| formula | symmetry | case | functional | formation energy E_f [eV] |
|---|---|---|---|---|
| InRu3Sc2 | Cmmm | neutral In-on-Sc antisite, 24 atoms per supercell, pure elements as reference | DFT-r2SCAN | 1.14 |